First-principles data

B trapped at a vacancy of Al in tetragonal Ru₂Al₃ in I4/mmm (the lowest of the inequivalent Al sites, B next to 4 Ru and 1 Al) was studied in r2SCAN (remark: rough, from a coarse k-mesh), where its defect relaxation volume equals -3.6 Å³.
The Cᵢ-Sc(Si) complex in 4H-carborundum (in its lowest form at each charge) was studied in DD-r2SCAN (remark: not checked against measurements), where its relaxation volume in charge state -1 with the Fermi level at the valence band maximum equals 19.8 Å³, its relaxation volume of the defect with charge -1, electron chemical potential at the CBM equals 19.3 Å³, its dΔE_f/dε for (001) in-plane biaxial strain (positive in tension), q = -1, ε_F = 0 at the VBM equals -653 meV/%, its minimum ∂E_form/∂ε over orientations, uniaxial tension along [100] with lateral relaxation, charge state -1, Fermi level at E_v equals -309 meV/% and its maximum strain derivative of the defect formation energy over orientations, uniaxial tension along [100], charge state -1, Fermi level at the VBM equals -163 meV/%.